When the Bi2CoTi4 (101) surface (I4/mcm) (4.4 Å thick film) is calculated with LDA (remark: doubtful: it includes the strain energy of another functional's geometry), the specific surface energy is 1.66 J/m².
We ran r²SCAN on sodium replacing calcium (NaCa) in Ni3Fe2Ca (P6/mmm) (1-in-6 replacement) and found that its length of lattice vector a is 5.059 Å, its unit cell dimension c is 3.818 Å, its mean dopant–neighbour distance over the 18 closest atoms is 3.079 Å and its ΔV_atom/V_atom is -0.529 %.
We ran PBEsol on aluminum replacing gallium (Al(Ga)) in GaFe6V (P4/mmm) (1-in-4 replacement) (remark: doubtful) and found that its ΔE_sub is -0.38 eV.
When AlInCu2SSe3 (P1) is calculated with r²SCAN, the length of lattice vector a is 5.623 Å, the b is 5.624 Å and the unit cell dimension c is 6.856 Å.
We ran HSE06+D3 on a 2D sheet of ZrSnBr6 (C2/m) (1-layer slab) and found that its theoretical lowest direct band-gap energy E_dir is 2.735 eV and its harmonic average of the effective mass of holes over crystal directions is 0.286 m0.
When the (11-20) surface of KCuTe (P63/mmc) (4.4 Å film) is calculated with LDA, the conduction band minimum below the vacuum level is 1.92 eV.
When palladium replacing manganese (PdMn) in orthorhombic Al6Mn (1-in-6 replacement) is calculated with TPSS, the average DOS within approximately ±0.4 eV of the Fermi level is 0.315 states/eV per atom.
When lithium replacing niobium (LiNb) in RhNb3 (Pm-3n) (1-in-24 replacement) is calculated with r²SCAN, the average DOS within approximately ±0.4 eV of the Fermi level is 0.764 states/eV per atom.